{"formula": "wurtzite boron nitride", "xc": "PBEsol", "remark": "doubtful: it includes the strain energy of another functional's geometry", "total-energy difference E − E_P63/mmc [meV per atom]": -15.53}